Computed values

* Si–N bond cleavage by F⁻ in the silicon nitride cluster model SiF3-N(SiH3)2 in aqueous solution, 2 further explicit waters, etchant at 1 mol/L, associative path: r2SCAN-D4/SMD//B3LYP-D4 (remark: this method missed its lab check) ΔG of the first intermediate (adduct) vs. separated reactants at 25 °C -47.3 kJ/mol, relative free energy of TS2 at 25 °C (Si-O bond formation, separated reactants taken as zero) -23.8 kJ/mol, Gibbs free energy change from the separated reactants to the second intermediate, an adduct, at 25 °C -29.3 kJ/mol, TS3 Gibbs energy vs. free reactants (2 H transfers, 25 °C) -7.6 kJ/mol, G(INT3, adduct) − G(separated reactants) at 25 °C -49.0 kJ/mol, relative Gibbs energy of TS4 (Si-N bond breaking, 25 °C, separated reactants set to zero) -48.3 kJ/mol
* Si-Si cleavage reaction between F⁻(aq) and the SiF3-SiH(SiH3)2 cluster model of silicon, 3 further explicit waters, etchant at 1 mol/L, associative path: DLPNO-CCSD(T)/CBS//B3LYP-D4 plus ωB97M-V/SMD solvation (remark: this method missed its lab check) ΔG of the first intermediate (adduct) vs. separated reactants at 25 °C -24.0 kJ/mol, relative free energy of TS2 at 25 °C (Si-O bond formation, separated reactants taken as zero) 0.7 kJ/mol, Gibbs free energy change from the separated reactants to the second intermediate, an adduct, at 25 °C -0.5 kJ/mol, ΔG(TS3) vs. separated reactants, Si–Si bond breaking, T = 25 °C 37.1 kJ/mol, ΔG(isolated reactants → IM3) at 25 °C (bond broken and new group on the center in IM3) 15.1 kJ/mol, G_rel of the product complex (25 °C, reference: infinitely separated reactants) -122.3 kJ/mol